Computed values

* Si-Si bond-breaking attack of HF2⁻(aq) on the SiH2(OH)-SiH3 cluster model of silicon, 3 further explicit waters, etchant at 1 mol/L, associative path: B3LYP-D4/C-PCM (remark: this method missed its lab check) Gibbs energy rise at 25 °C (between the two points that set ωB97M-V's barrier) 83.8 kJ/mol
* the gas-phase reaction Sn(acnac)2 → Sn(acnac) + acnac, acnac: 4-methylamino-3-penten-2-onato: a collision-limit estimate on PBE0-D3(BJ) (remark: not checked against measurements) log10 of an upper bound on the high-pressure rate constant in s⁻¹ (200 °C) -11.9, log10 of an upper bound on the high-pressure rate constant in s⁻¹ (300 °C) -6.0, log10 of an upper bound on the high-pressure rate constant in s⁻¹ (400 °C) -1.9
* (OH + H)/Si(100)-(2×1) at one pair per dimer with all OH along the same edge of the row, reaction O-H* + SiCl4 → O-SiCl3* + HCl (first ligand exchange), 1.18 nm² cell: transition-state theory on r2SCAN+rVV10 (remark: this method missed its lab check on barriers) log10 of the rate constant of crossing the barrier in s⁻¹ (from the adsorbed state, 300 °C) 6.8, log10 of the rate constant of crossing the barrier in s⁻¹ (from the adsorbed state, 400 °C) 7.5
* gaseous MoOF2, name: difluorooxomolybdenum: r2SCAN-D4//ωB97X-D3(BJ) (remark: the singlet is spin-contaminated, so the true gap is probably about twice this) electronic energy of the singlet relative to the triplet 0.19 eV
* gaseous SnMe(NMe2)3, name: tris(dimethylamido)(methyl)tin: ωB97M-V//ωB97X-D3(BJ) N 2p share of the orbital emptied by vertical ionization 78 %, H 1s share of the orbital emptied by vertical ionization 18 %, root-mean-square radius of the orbital emptied by vertical ionization 2.3 Å
* amorphous indium gallium zinc oxide with an atomic ratio of In:Ga:Zn = 3:1:1, In atom (neighbours O at 2.14, 2.16, 2.18 and 2.22 Å; nearest metal Zn at 2.96 Å; 2.17 Å from the defect) at an O vacancy (charge +1; the missing O was bonded to 4 In; nearest metals In at 2.1 Å, In at 2.2 Å, In at 2.5 Å, In at 2.6 Å and In at 3.6 Å): HSE06 on r2SCAN geometries (remark: a learned potential made the glass; the structure isn't a minimum in HSE06; this form is never the stable one in HSE06) net s spin on the atom (in its PAW sphere) 0.058 electrons, net p spin on the atom (in its PAW sphere) 0.036 electrons, net d spin on the atom (in its PAW sphere) 0.009 electrons
* monoclinic (P21/c) ZrO2, clamped to the polar phase's (101) plane at -1% biaxial strain, in its own lowest orientation: r2SCAN (remark: not checked against measurements; the monoclinic phase is strongly distorted) mean static permittivity (at fixed strain) 38.6, static permittivity normal to the film (at fixed strain, with its long axis at about 45° to the film's normal, its twofold axis in the film's plane and the normal within its acute angle) 31.0, mean optical permittivity 4.84, lowest principal static permittivity (at fixed strain) 17.6, middle principal static permittivity (at fixed strain) 29.0, highest principal static permittivity (at fixed strain) 69.1
* electron-induced ion-pair dissociation of gaseous As(CF3)2 into CF3⁻ and rearranged As(CF3)⁺: ωB97M-V//ωB97X-D3(BJ) (remark: not checked against measurements) thermochemical threshold energy at 0 K 9.25 eV